Relaxed structures from a DFT study of a CuInP2S6-type monolayer of CuScP2Se6

They can include metastable forms, forms that only their symmetry keeps from distorting, and reference structures, such as a clean host or a free molecule. Many lattices were held, and may come from another functional.

A free-standing sheet (1 Cu, 2 P, 1 Sc and 6 Se atoms), relaxed in r2SCAN+rVV10 with the lattice free:
10
Lattice="5.5445 -3.2011 0 5.5445 3.2011 0 0 0 18" pbc="T T F"
Se 5.569 -1.102 7.25
Se 9.259 -1.029 7.25
Se 7.351 2.13 7.25
P 0 0 7.831
Sc 7.393 0 8.852
P 0 0 10.058
Cu 3.696 0 10.143
Se 7.284 -2.02 10.754
Se 9.197 0.916 10.754
Se 5.697 1.104 10.754

A free-standing sheet (1 Cu, 2 P, 1 Sc and 6 Se atoms), relaxed in r2SCAN+rVV10:
10
Lattice="5.5445 -3.2011 0 5.5445 3.2011 0 0 0 18" pbc="T T F"
Se 5.527 -1.081 7.319
Se 1.845 -1.045 7.319
Se 3.717 2.126 7.319
P 0 0 7.892
Cu 3.696 0 9
Sc 7.393 0 9
P 0 0 10.108
Se 3.717 -2.126 10.681
Se 1.845 1.045 10.681
Se 5.527 1.081 10.681

A free-standing sheet (1 Cu, 2 P, 1 Sc and 6 Se atoms), relaxed in r2SCAN+rVV10:
10
Lattice="5.5445 -3.2011 0 5.5445 3.2011 0 0 0 18" pbc="T T F"
Se 5.568 -1.101 7.252
Se 9.258 -1.028 7.251
Se 7.35 2.131 7.251
P 0 0 7.832
Sc 7.393 0 8.854
P 0 0 10.059
Cu 3.697 0 10.143
Se 7.284 -2.021 10.755
Se 9.197 0.916 10.756
Se 5.697 1.104 10.756

A free-standing sheet (1 Cu, 2 P, 1 Sc and 6 Se atoms), relaxed in r2SCAN+rVV10 with the lattice free:
10
Lattice="5.4886 -3.1689 0 5.4886 3.1689 0 0 0 18" pbc="T T F"
Se 5.47 -1.057 7.305
Se 1.838 -1.039 7.305
Se 3.67 2.097 7.305
P 0 0 7.89
Cu 3.659 0 9
Sc 7.318 0 9
P 0 0 10.11
Se 3.67 -2.097 10.695
Se 1.838 1.039 10.695
Se 5.47 1.057 10.695

A free-standing sheet (1 Cu, 2 P, 1 Sc and 6 Se atoms), relaxed in r2SCAN+rVV10:
10
Lattice="5.5445 -3.2011 0 5.5445 3.2011 0 0 0 18" pbc="T T F"
Se 5.526 -1.145 7.236
Se 7.269 2.082 7.245
Se 3.636 2.045 7.406
P 5.486 3.136 7.892
Cu 4.318 0 9
Sc 7.293 0 9
P 5.486 -3.136 10.108
Se 3.636 -2.045 10.594
Se 7.269 -2.082 10.755
Se 5.526 1.145 10.764

A free-standing sheet (1 Cu, 2 P, 1 Sc and 6 Se atoms), relaxed in r2SCAN+rVV10:
10
Lattice="5.5445 -3.2011 0 5.5445 3.2011 0 0 0 18" pbc="T T F"
Se 5.616 -1.1 7.295
Se 3.759 2.116 7.326
Se 7.415 2.12 7.282
P 0.04 0.007 7.89
Cu 3.24 0 9
Sc 7.455 0 9
P 0.04 -0.007 10.11
Se 3.759 -2.116 10.674
Se 7.415 -2.12 10.718
Se 5.616 1.1 10.705

A free-standing sheet (1 Cu, 2 P, 1 Sc and 6 Se atoms), relaxed in r2SCAN+rVV10 while held at one point of the path of reversal:
10
Lattice="5.5445 -3.2011 0 5.5445 3.2011 0 0 0 18" pbc="T T F"
Se 5.527 -1.145 7.251
Se 7.269 2.082 7.261
Se 3.636 2.046 7.421
P 5.486 3.136 7.907
Cu 4.319 -0.004 9.016
Sc 7.293 0 9.016
P 5.486 -3.136 10.124
Se 3.636 -2.044 10.61
Se 7.269 -2.082 10.77
Se 5.525 1.145 10.78

A free-standing sheet (1 Cu, 2 P, 1 Sc and 6 Se atoms), relaxed in r2SCAN+rVV10 while held at one point of the path of reversal:
10
Lattice="5.5445 -3.2011 0 5.5445 3.2011 0 0 0 18" pbc="T T F"
Se 1.789 -1.012 7.25
Se 9.257 -0.935 7.262
Se 5.496 -0.971 7.422
P 5.517 -3.119 7.907
Cu 3.385 -0.538 9.015
Sc 7.442 0.088 9.015
P 0.086 0.018 10.124
Se 1.957 1.075 10.608
Se 3.774 -2.157 10.78
Se 5.653 1.149 10.771

A free-standing sheet (2 Cu, 4 P, 2 Sc and 12 Se atoms), relaxed in r2SCAN+rVV10:
20
Lattice="5.5445 -3.2011 0 11.0891 6.4023 0 0 0 18" pbc="T T F"
Se 12.807 5.239 7.141
Se 5.71 -1.072 7.189
Se 14.773 2.233 7.174
Se 9.208 -0.913 7.279
Se 7.342 2.076 7.327
Se 11.13 2.07 7.306
Cu 3.681 -0.013 7.729
P 16.588 3.209 7.836
P 5.59 3.196 7.934
Sc 12.972 3.18 8.929
Sc 7.357 0.02 9.071
P 5.518 -3.164 10.066
P 5.574 3.166 10.164
Cu 9.237 3.182 10.271
Se 7.317 -2.131 10.694
Se 14.76 4.195 10.673
Se 11.239 4.317 10.721
Se 5.637 1.106 10.826
Se 12.85 1.208 10.811
Se 9.223 0.906 10.859

A free-standing sheet (2 Cu, 4 P, 2 Sc and 12 Se atoms), relaxed in r2SCAN+rVV10:
20
Lattice="5.5445 -3.2011 0 11.0891 6.4023 0 0 0 18" pbc="T T F"
Se 5.569 -1.102 7.248
Se 9.259 -1.029 7.248
Se 7.351 2.13 7.248
Se 11.113 2.1 7.248
Se 14.803 2.172 7.248
Se 12.895 5.332 7.248
P 0 0 7.828
P 5.545 3.201 7.828
Sc 7.393 0 8.849
Sc 12.937 3.201 8.849
P 0 0 10.056
Cu 3.696 0 10.141
P 5.545 3.201 10.056
Cu 9.241 3.201 10.141
Se 7.284 -2.02 10.752
Se 9.197 0.916 10.752
Se 5.697 1.104 10.752
Se 12.829 1.181 10.752
Se 14.741 4.117 10.752
Se 11.242 4.305 10.752

A free-standing sheet (1 Cu, 2 P, 1 Sc and 6 Se atoms), relaxed in r2SCAN with the lattice free:
10
Lattice="5.5788 -3.2209 0 5.5788 3.2209 0 0 0 18" pbc="T T F"
Se 5.647 -1.124 7.273
Se 9.308 -0.989 7.273
Se 7.36 2.113 7.273
P 0 0 7.863
Sc 7.438 0 8.891
P 0 0 10.094
Cu 3.719 0 10.27
Se 7.32 -2.038 10.794
Se 9.263 0.917 10.794
Se 5.732 1.121 10.794

A free-standing sheet (1 Cu, 2 P, 1 Sc and 6 Se atoms), relaxed in r2SCAN:
10
Lattice="5.5788 -3.2209 0 5.5788 3.2209 0 0 0 18" pbc="T T F"
Se 1.844 -1.051 7.323
Se 5.567 -1.098 7.323
Se 3.746 2.149 7.323
P 0 0 7.892
Cu 3.719 0 9
Sc 7.438 0 9
P 0 0 10.108
Se 3.746 -2.149 10.677
Se 1.844 1.051 10.677
Se 5.567 1.098 10.677

A free-standing sheet (1 Cu, 2 P, 1 Sc and 6 Se atoms), relaxed in r2SCAN:
10
Lattice="5.5788 -3.2209 0 5.5788 3.2209 0 0 0 18" pbc="T T F"
Se 5.645 -1.124 7.243
Se 9.308 -0.991 7.242
Se 7.361 2.115 7.242
P 0 0 7.831
Sc 7.438 0 8.859
P 0 0 10.063
Cu 3.72 0 10.248
Se 7.319 -2.038 10.763
Se 9.262 0.915 10.763
Se 5.734 1.122 10.764

A free-standing sheet (1 Cu, 2 P, 1 Sc and 6 Se atoms), relaxed in r2SCAN with the lattice free:
10
Lattice="5.5152 -3.1842 0 5.5152 3.1842 0 0 0 18" pbc="T T F"
Se 5.5 -1.071 7.308
Se 1.837 -1.044 7.308
Se 3.693 2.115 7.308
P 0 0 7.89
Cu 3.677 0 9
Sc 7.354 0 9
P 0 0 10.11
Se 3.693 -2.115 10.692
Se 1.837 1.044 10.692
Se 5.5 1.071 10.692

A free-standing sheet (1 Cu, 2 P, 1 Sc and 6 Se atoms), relaxed in r2SCAN:
10
Lattice="5.5788 -3.2209 0 5.5788 3.2209 0 0 0 18" pbc="T T F"
Se 5.567 -1.161 7.24
Se 7.291 2.089 7.242
Se 3.662 2.068 7.409
P 5.516 3.155 7.892
Cu 4.374 0 9
Sc 7.341 0 9
P 5.516 -3.155 10.108
Se 3.662 -2.068 10.591
Se 7.291 -2.089 10.758
Se 5.567 1.161 10.76

A free-standing sheet (1 Cu, 2 P, 1 Sc and 6 Se atoms), relaxed in r2SCAN:
10
Lattice="5.5788 -3.2209 0 5.5788 3.2209 0 0 0 18" pbc="T T F"
Se 5.671 -1.123 7.289
Se 3.789 2.144 7.329
Se 7.452 2.128 7.284
P 0.043 0.006 7.89
Cu 3.217 0 9
Sc 7.503 0 9
P 0.043 -0.006 10.11
Se 3.789 -2.144 10.671
Se 7.452 -2.128 10.716
Se 5.671 1.123 10.711

A free-standing sheet (1 Cu, 2 P, 1 Sc and 6 Se atoms), relaxed in r2SCAN while held at one point of the path of reversal:
10
Lattice="5.5788 -3.2209 0 5.5788 3.2209 0 0 0 18" pbc="T T F"
Se 5.569 -1.161 7.254
Se 7.29 2.089 7.257
Se 3.662 2.069 7.425
P 5.516 3.155 7.907
Cu 4.376 -0.007 9.016
Sc 7.341 0 9.016
P 5.516 -3.154 10.124
Se 3.662 -2.065 10.606
Se 7.29 -2.088 10.775
Se 5.565 1.162 10.775

A free-standing sheet (1 Cu, 2 P, 1 Sc and 6 Se atoms), relaxed in r2SCAN while held at one point of the path of reversal:
10
Lattice="5.5788 -3.2209 0 5.5788 3.2209 0 0 0 18" pbc="T T F"
Se 1.789 -1.02 7.254
Se 9.321 -0.919 7.259
Se 5.537 -0.985 7.425
P 5.552 -3.134 7.907
Cu 3.388 -0.565 9.015
Sc 7.488 0.085 9.015
P 0.089 0.021 10.124
Se 1.959 1.083 10.605
Se 3.803 -2.181 10.776
Se 5.705 1.173 10.775

A free-standing sheet (2 Cu, 4 P, 2 Sc and 12 Se atoms), relaxed in r2SCAN:
20
Lattice="5.5788 -3.2209 0 11.1577 6.4419 0 0 0 18" pbc="T T F"
Se 12.873 5.284 7.145
Se 5.745 -1.076 7.201
Se 14.868 2.279 7.163
Se 9.268 -0.912 7.284
Se 7.363 2.061 7.316
Se 11.228 2.055 7.288
Cu 3.7 -0.006 7.668
P 16.686 3.24 7.838
P 5.629 3.205 7.93
Sc 13.049 3.201 8.92
Sc 7.405 0.018 9.081
P 5.54 -3.186 10.07
P 5.621 3.187 10.162
Cu 9.303 3.201 10.332
Se 7.323 -2.132 10.712
Se 14.84 4.186 10.684
Se 11.313 4.349 10.716
Se 5.698 1.132 10.837
Se 12.932 1.216 10.799
Se 9.297 0.907 10.855

A free-standing sheet (2 Cu, 4 P, 2 Sc and 12 Se atoms), relaxed in r2SCAN:
20
Lattice="5.5788 -3.2209 0 11.1577 6.4419 0 0 0 18" pbc="T T F"
Se 5.645 -1.124 7.239
Se 9.308 -0.991 7.239
Se 7.362 2.115 7.239
Se 11.224 2.097 7.239
Se 14.887 2.23 7.239
Se 12.94 5.336 7.239
P 0 0 7.828
P 5.579 3.221 7.828
Sc 7.438 0 8.856
Sc 13.017 3.221 8.856
P 0 0 10.059
P 5.579 3.221 10.059
Cu 3.719 0 10.244
Cu 9.298 3.221 10.244
Se 7.319 -2.038 10.76
Se 9.263 0.915 10.76
Se 5.734 1.122 10.76
Se 12.898 1.183 10.76
Se 14.842 4.136 10.76
Se 11.312 4.343 10.76

A free-standing sheet (1 Cu, 2 P, 1 Sc and 6 Se atoms), relaxed in PBEsol with the lattice free:
10
Lattice="5.5003 -3.1756 0 5.5003 3.1756 0 0 0 18" pbc="T T F"
Se 5.526 -1.066 7.288
Se 9.16 -1.032 7.288
Se 7.314 2.098 7.288
P 0 0 7.87
Sc 7.334 0 8.893
P 0 0 10.1
Cu 3.667 0 10.184
Se 7.238 -1.977 10.802
Se 9.093 0.905 10.802
Se 5.67 1.071 10.802

A free-standing sheet (1 Cu, 2 P, 1 Sc and 6 Se atoms), relaxed in PBEsol:
10
Lattice="5.5003 -3.1756 0 5.5003 3.1756 0 0 0 18" pbc="T T F"
Se 1.867 -1.038 7.331
Se 5.466 -1.04 7.331
Se 3.668 2.078 7.331
P 0 0 7.891
Cu 3.667 0 9
Sc 7.334 0 9
P 0 0 10.109
Se 3.668 -2.078 10.669
Se 1.867 1.038 10.669
Se 5.466 1.04 10.669

A free-standing sheet (1 Cu, 2 P, 1 Sc and 6 Se atoms), relaxed in PBEsol:
10
Lattice="5.5003 -3.1756 0 5.5003 3.1756 0 0 0 18" pbc="T T F"
Se 5.524 -1.065 7.248
Se 9.161 -1.035 7.248
Se 7.316 2.1 7.248
P 0 0 7.828
Sc 7.334 0 8.852
P 0 0 10.059
Cu 3.667 0 10.138
Se 7.238 -1.977 10.76
Se 9.093 0.905 10.76
Se 5.669 1.071 10.761

A free-standing sheet (1 Cu, 2 P, 1 Sc and 6 Se atoms), relaxed in PBEsol with the lattice free:
10
Lattice="5.4423 -3.1421 0 5.4423 3.1421 0 0 0 18" pbc="T T F"
Se 1.858 -1.034 7.313
Se 5.409 -1.016 7.313
Se 3.618 2.05 7.313
P 0 0 7.889
Cu 3.628 0 9
Sc 7.256 0 9
P 0 0 10.111
Se 3.618 -2.05 10.687
Se 1.858 1.034 10.687
Se 5.409 1.016 10.687

A free-standing sheet (1 Cu, 2 P, 1 Sc and 6 Se atoms), relaxed in PBEsol:
10
Lattice="5.5003 -3.1756 0 5.5003 3.1756 0 0 0 18" pbc="T T F"
Se 5.486 -1.122 7.227
Se 7.234 2.045 7.239
Se 3.583 1.978 7.439
P 5.441 3.098 7.892
Cu 4.295 0 9
Sc 7.22 0 9
P 5.441 -3.098 10.108
Se 3.583 -1.978 10.561
Se 7.234 -2.045 10.761
Se 5.486 1.122 10.773

A free-standing sheet (1 Cu, 2 P, 1 Sc and 6 Se atoms), relaxed in PBEsol:
10
Lattice="5.5003 -3.1756 0 5.5003 3.1756 0 0 0 18" pbc="T T F"
Se 1.881 -1.082 7.279
Se 5.557 -1.058 7.311
Se 3.709 2.063 7.341
P 0.041 0.007 7.89
Cu 3.218 0 9
Sc 7.406 0 9
P 0.041 -0.007 10.11
Se 3.709 -2.063 10.659
Se 1.881 1.082 10.721
Se 5.557 1.058 10.689

A free-standing sheet (1 Cu, 2 P, 1 Sc and 6 Se atoms), relaxed in PBEsol while held at one point of the path of reversal:
10
Lattice="5.5003 -3.1756 0 5.5003 3.1756 0 0 0 18" pbc="T T F"
Se 1.785 -1.015 7.242
Se 9.154 -0.935 7.253
Se 5.423 -0.916 7.453
P 5.463 -3.085 7.906
Cu 3.354 -0.544 9.015
Sc 7.392 0.099 9.015
P 0.097 0.013 10.123
Se 1.995 1.062 10.576
Se 3.729 -2.137 10.788
Se 5.611 1.108 10.775

A free-standing sheet (1 Cu, 2 P, 1 Sc and 6 Se atoms), relaxed in PBEsol while held at one point of the path of reversal:
10
Lattice="5.5003 -3.1756 0 5.5003 3.1756 0 0 0 18" pbc="T T F"
Se 5.486 -1.123 7.226
Se 7.235 2.046 7.24
Se 3.583 1.977 7.441
P 5.44 3.098 7.892
Cu 4.296 -0.003 9
Sc 7.219 0.001 9
P 5.441 -3.097 10.109
Se 3.582 -1.977 10.561
Se 7.234 -2.044 10.761
Se 5.486 1.123 10.773

A free-standing sheet (2 Cu, 4 P, 2 Sc and 12 Se atoms), relaxed in PBEsol:
20
Lattice="5.5003 -3.1756 0 11.0005 6.3511 0 0 0 18" pbc="T T F"
Se 14.625 2.228 7.144
Se 12.712 5.168 7.117
Se 5.691 -1.031 7.181
Se 9.104 -0.904 7.283
Se 7.298 2.031 7.327
Se 11.048 2.072 7.299
Cu 3.65 -0.021 7.718
P 16.457 3.19 7.822
P 5.544 3.167 7.944
Sc 12.874 3.154 8.913
Sc 7.294 0.024 9.087
P 5.471 -3.142 10.056
P 5.535 3.145 10.178
Cu 9.157 3.15 10.282
Se 7.271 -2.098 10.701
Se 14.611 4.16 10.673
Se 11.166 4.257 10.717
Se 12.763 1.238 10.819
Se 9.12 0.891 10.883
Se 5.618 1.077 10.856

A free-standing sheet (2 Cu, 4 P, 2 Sc and 12 Se atoms), relaxed in PBEsol:
20
Lattice="5.5003 -3.1756 0 11.0005 6.3511 0 0 0 18" pbc="T T F"
Se 5.526 -1.066 7.243
Se 9.16 -1.032 7.243
Se 7.314 2.098 7.243
Se 11.027 2.11 7.243
Se 14.66 2.143 7.243
Se 12.815 5.273 7.243
P 0 0 7.824
P 5.5 3.176 7.824
Sc 7.334 0 8.848
Sc 12.834 3.176 8.848
P 0 0 10.055
Cu 3.667 0 10.139
P 5.5 3.176 10.055
Cu 9.167 3.176 10.139
Se 7.238 -1.977 10.757
Se 9.093 0.905 10.757
Se 5.67 1.071 10.757
Se 12.738 1.199 10.757
Se 14.594 4.081 10.757
Se 11.17 4.247 10.757

A free-standing sheet (1 Cu, 2 P, 1 Sc and 6 Se atoms), relaxed in LDA:
10
Lattice="5.3914 -3.1127 0 5.3914 3.1127 0 0 0 18" pbc="T T F"
Se 1.857 -1.023 7.329
Se 5.349 -0.993 7.329
Se 3.577 2.016 7.329
P 0 0 7.893
Cu 3.594 0 9
Sc 7.189 0 9
P 0 0 10.107
Se 3.577 -2.016 10.671
Se 1.857 1.023 10.671
Se 5.349 0.993 10.671

A free-standing sheet (1 Cu, 2 P, 1 Sc and 6 Se atoms), relaxed in LDA:
10
Lattice="5.3914 -3.1127 0 5.3914 3.1127 0 0 0 18" pbc="T T F"
Se 5.364 -1.078 7.228
Se 7.137 2.006 7.248
Se 3.495 1.913 7.448
P 5.34 3.034 7.897
Cu 4.178 0 9.004
Sc 7.063 0 9.004
P 5.34 -3.035 10.109
Se 3.496 -1.912 10.558
Se 7.138 -2.007 10.757
Se 5.363 1.079 10.78

A free-standing sheet (1 Cu, 2 P, 1 Sc and 6 Se atoms), relaxed in LDA with the lattice free:
10
Lattice="5.3914 -3.1127 0 5.3914 3.1127 0 0 0 18" pbc="T T F"
Se 1.857 -1.023 7.329
Se 5.349 -0.993 7.329
Se 3.577 2.016 7.329
P 0 0 7.893
Cu 3.594 0 9
Sc 7.189 0 9
P 0 0 10.107
Se 3.577 -2.016 10.671
Se 1.857 1.023 10.671
Se 5.349 0.993 10.671

A free-standing sheet (2 Cu, 4 P, 2 Sc and 12 Se atoms), loosely relaxed in r2SCAN+rVV10:
20
Lattice="11.0891 -6.4023 0 5.5445 3.2011 0 0 0 18" pbc="T T F"
Se 5.833 -1.014 7.115
Se 9.289 -0.773 7.058
Se 12.875 -1.223 7.226
Se 1.657 -0.9 7.211
Se 10.814 -4.24 7.529
Se 3.619 1.972 7.596
P 5.614 -3.139 7.749
P 16.499 -3.188 8.027
Cu 4.583 0.025 8.93
Sc 7.538 0.168 8.866
Cu 8.842 -3.921 9.068
Sc 12.784 -3.206 9.132
P 5.664 -3.042 9.97
P 16.61 -3.194 10.248
Se 7.635 -2.111 10.402
Se 3.873 -1.845 10.468
Se 11.103 -1.849 10.785
Se 5.775 1.08 10.772
Se 12.723 -5.193 10.939
Se 14.66 -2.32 10.882

A free-standing sheet (2 Cu, 4 P, 2 Sc and 12 Se atoms), loosely relaxed in r2SCAN+rVV10:
20
Lattice="5.5445 -3.2011 0 11.0891 6.4023 0 0 0 18" pbc="T T F"
Se 14.676 2.429 7.053
Se 12.721 5.253 7.062
Se 11.089 1.926 7.235
Se 5.779 -1.002 7.251
Se 3.829 1.94 7.561
Se 7.593 2.175 7.602
P 5.489 -3.152 7.728
P 5.633 3.119 8.041
Sc 12.839 3.249 8.832
Sc 7.479 -0.067 9.149
Cu 4.53 0.022 9.07
Cu 8.896 2.969 9.64
P 16.502 3.222 9.944
P 5.606 3.225 10.266
Se 3.621 -1.965 10.425
Se 10.898 4.276 10.486
Se 7.195 -2.239 10.764
Se 12.879 1.247 10.822
Se 9.252 0.922 10.947
Se 5.723 1.101 10.913
